Simulation summary

a-InGaZnO4 dosed with 6.0 HCl per nm², starting from the bare surface, recoil ejection of GaCl from the surface, kick along the outward normal to the group GaCl as a whole with ligands that it shared with its neighbours, which has 4 Ga-O and 1 Cl-Zn bonds to the surface and whose Ga lies 3.52 Å below the highest atom, 1.16 nm² cell at 0 K, one trajectory after a recoil of 14.28 eV, the departing fragment being the kicked atoms with any ligands that hung on them, less any that have broken away; r2SCAN molecular dynamics (remark: may be off, as the trajectory didn't conserve energy well; a learned potential made the glass); magnetic moment within the departing fragment's atomic spheres (at 106.3 fs): 0.00 μB; magnetic moment within the departing fragment's atomic spheres (at 133.3 fs): 0.00 μB; magnetic moment within the departing fragment's atomic spheres (at 167.8 fs): 0.00 μB; magnetic moment within the departing fragment's atomic spheres (at 202.3 fs): 0.00 μB; magnetic moment within the departing fragment's atomic spheres (at 248.8 fs): 0.00 μB
tungsten (110) (clean starting surface, added hydrogen coverage 14.2 nm⁻²), recoil ejection of WH from the surface, outward normal recoil on the WH moiety as a whole, bridging ligands shared with neighbours included, surface coordination 10 W-W/2 W-H/2 H-W, W 1.10 Å down from the highest atom, 0.85 nm² surface cell, 0 K, 11.74 eV, one trajectory, ejecta defined as the kicked atoms with ligands still bound, less any that have separated; r2SCAN molecular dynamics; magnetic moment within the departing fragment's atomic spheres (at 16.19 fs): 0.00 μB; magnetic moment within the departing fragment's atomic spheres (at 31.59 fs): 1.43 μB; magnetic moment within the departing fragment's atomic spheres (at 48.69 fs): 2.16 μB; magnetic moment within the departing fragment's atomic spheres (at 70.22 fs): 2.71 μB; magnetic moment within the departing fragment's atomic spheres (at 94.42 fs): 3.54 μB; magnetic moment within the departing fragment's atomic spheres (at 125.22 fs): 4.02 μB
aluminum (111) (clean starting surface, added fluorine coverage 14.5 nm⁻²), recoil ejection of AlF from the surface, kick along the outward normal to the group AlF as a whole, which has 1 Al-Al and 4 Al-F bonds to the surface and whose Al lies 1.46 Å below the highest atom, 0.83 nm² cell at 0 K, one trajectory after a recoil of 8.315 eV, the departing fragment being the kicked atoms with any ligands that hung on them, less any that have broken away; r2SCAN molecular dynamics; magnetic moment within the departing fragment's atomic spheres (at 9 fs): 0.00 μB; magnetic moment within the departing fragment's atomic spheres (at 20.97 fs): 0.00 μB; magnetic moment within the departing fragment's atomic spheres (at 34.83 fs): 0.28 μB; magnetic moment within the departing fragment's atomic spheres (at 55.68 fs): 0.30 μB; magnetic moment within the departing fragment's atomic spheres (at 79.76 fs): 0.31 μB; magnetic moment within the departing fragment's atomic spheres (at 105.59 fs): 0.30 μB
hydroxylated monoclinic HfO2(-111), with 2.3 terminal OH and 2.3 bridging OH per nm², then modified (OH replaced by Cl: 3.1 per nm²), recoil ejection of Hf from the surface, kick along the outward normal to the Hf atom, which has 5 Hf-O and 2 Hf-Cl bonds to the surface and lies 1.83 Å below the highest atom, 1.31 nm² cell at 0 K, one trajectory after a recoil of 20.13 eV, the departing fragment being the kicked atoms with any ligands that hung on them, less any that have broken away; r2SCAN molecular dynamics; magnetic moment within the departing fragment's atomic spheres (at 167.8 fs): 0.00 μB; magnetic moment within the departing fragment's atomic spheres (at 215.8 fs): 0.00 μB; magnetic moment within the departing fragment's atomic spheres (at 253.3 fs): 0.00 μB; magnetic moment within the departing fragment's atomic spheres (at 292.3 fs): 0.00 μB
β-Si3N4(0001) with 6.0 NH2 and 6.0 NH per nm², then modified (NH2 replaced by Cl: 0.7 per nm²), recoil ejection of SiCl from the surface, E_recoil = 37.37 eV applied to SiCl as a whole along the outward surface normal, 3 Si-N surface bonds, Si 2.30 Å below the topmost atom, 1.50 nm² cell, 0 K, single trajectory, desorbing fragment = kicked atoms and any ligands dragged along, minus those lost; r2SCAN molecular dynamics; magnetic moment within the departing fragment's atomic spheres (at 5.08 fs): 0.00 μB; magnetic moment within the departing fragment's atomic spheres (at 10.23 fs): 0.00 μB; magnetic moment within the departing fragment's atomic spheres (at 15.46 fs): 0.36 μB; magnetic moment within the departing fragment's atomic spheres (at 21.62 fs): 0.07 μB; magnetic moment within the departing fragment's atomic spheres (at 26.93 fs): 0.01 μB; magnetic moment within the departing fragment's atomic spheres (at 33.24 fs): 0.02 μB
a-SiO2 with OH (reconstructed) + 0.7 HF nm⁻², recoil ejection of SiF(OH) from the surface, E_recoil = 15.68 eV applied to SiF(OH) as a whole along the outward surface normal, 2 Si-O surface bonds, Si 2.58 Å below the topmost atom, 1.45 nm² cell, 0 K, single trajectory, desorbing fragment = kicked atoms and any ligands dragged along, minus those lost; r2SCAN molecular dynamics (remark: a learned potential made the glass); magnetic moment within the departing fragment's atomic spheres (at 154.25 fs): 0.00 μB; magnetic moment within the departing fragment's atomic spheres (at 191.75 fs): 0.00 μB
copper (111) (clean starting surface, added nitrogen coverage 4.6 nm⁻²), recoil ejection of CuN from the surface, outward normal recoil on the CuN moiety as a whole, bridging ligands shared with neighbours included, surface coordination 8 Cu-Cu/1 Cu-N/3 N-Cu, Cu 0.27 Å down from the highest atom, 0.66 nm² surface cell, 0 K, 8.228 eV, one trajectory, ejecta defined as the kicked atoms with ligands still bound, less any that have separated; r2SCAN molecular dynamics; magnetic moment within the departing fragment's atomic spheres (at 12.98 fs): 0.00 μB; magnetic moment within the departing fragment's atomic spheres (at 25.29 fs): 0.48 μB; magnetic moment within the departing fragment's atomic spheres (at 40.85 fs): 0.49 μB; magnetic moment within the departing fragment's atomic spheres (at 61.94 fs): 0.08 μB; magnetic moment within the departing fragment's atomic spheres (at 87.2 fs): 0.23 μB; magnetic moment within the departing fragment's atomic spheres (at 118.08 fs): 0.10 μB
ZrO2(-111) (monoclinic), bare then modified, O ⟶ 2 F at 10.5 nm⁻², recoil ejection of ZrF from the surface, single trajectory, E_recoil = 19.78 eV, ZrF with its bridging ligands kicked collectively along the outward normal, 3 Zr–O + 4 Zr–F + 1 F–Zr bonds to the surface, Zr depth 4.33 Å below the top atom, cell area 1.33 nm², 0 K, leaving fragment = kicked atoms + ligands still attached − any lost; r2SCAN molecular dynamics (remark: may be off, as the trajectory didn't conserve energy well); magnetic moment within the departing fragment's atomic spheres (at 278.82 fs): 0.00 μB